aluminum rhodium oxide (Al2Rh4O9) (No. 165), temperature: 300 by DFT-r2SCAN => lattice thermal conductivity along [001] at 300 K obtained by solving the BTE with r2SCAN force constants 28.33 W/(m K)
BeGeN2 (No. 33), temperature: 300 by DFT-r2SCAN => lattice thermal conductivity along [001] at 300 K obtained by solving the BTE with r2SCAN force constants 68.96 W/(m K)
ZrPtGe (P63mc), temperature: 300 by DFT-r2SCAN => lattice thermal conductivity along [001] at 300 K obtained by solving the BTE with r2SCAN force constants 4.93 W/(m K)
copper gold tantalum telluride (Cu3Au3Ta2Te8) (No. 160), temperature: 300 by DFT-r2SCAN => lattice thermal conductivity along [001] at 300 K obtained by solving the BTE with r2SCAN force constants 1.83 W/(m K)
barium indium telluride (BaIn2Te4) (No. 66), temperature: 300 by r2SCAN+rVV10 => lattice thermal conductivity along [001] at 300 K obtained by solving the BTE with r2SCAN force constants 1.15 W/(m K)
copper gold tantalum telluride (Cu2AuTaTe4) (No. 111), temperature: 300 by DFT-r2SCAN => lattice thermal conductivity along [001] at 300 K obtained by solving the BTE with r2SCAN force constants 2.62 W/(m K)
CsCu3S2 (P-3m1), temperature: 300 by DFT-r2SCAN => lattice thermal conductivity along [001] at 300 K obtained by solving the BTE with r2SCAN force constants 1.13 W/(m K)
MgSc2O4 (Fd-3m), temperature: 300, grain: 1000 by DFT-r2SCAN => lattice thermal conductivity along [001] at 300 K obtained by solving the BTE with r2SCAN force constants 23.01 W/(m K)